Simulation summary

Formula  Symmetry  Case  Theory  Result
Ca-Mg-Y compound Ca2Mg6Y  P6/mmm  (11-20) surface, slab thickness = 13.6 Å  DFT (r2SCAN)  mean distance to the nearest neighbour 3.165 Å; distance between the film's outermost nuclei 12.15 Å; shortest distance between two atoms 2.994 Å
In3GaTe2Se2  Pm  sheet, 2 layers  HSE06+D3  mean distance to the nearest neighbour 2.643 Å; height between the outermost atoms 14.40 Å; mean spacing of the layers 8.823 Å